First-principles data

crystal & case & method & remark & isotropic ²⁹Si hyperfine coupling a [MHz] & axial ²⁹Si hyperfine coupling b (A∥ = a + 2b) [MHz] \\
\hline
4H-silicon carbide & vanadium replacing Si next to the C self-interstitial, 4H polytype, charge +2, spin 1/2, on the quasi-cubic site of Si, about Cs symmetry, nucleus: Si with 4 C at 1.87 to 1.88 Å, 3.27 Å from the atom with the most spin, mean of 2 alike & DD-PBE0 on HSE06 geometries & the isotropic part lacks core polarization & -18.2 & -1.72 \\
silicon & Ge–S complex ($\mathrm{Ge_{Si}}$–$\mathrm{S_{Si}}$), charge +1, spin 1/2, about C3v symmetry, nucleus: Si with 4 Si at 2.35 to 2.36 Å, 7.97 Å from the atom with the most spin, mean of 3 alike & DD-PBE0 on HSE06 geometries & the isotropic part lacks core polarization & -11.4 & -0.51 \\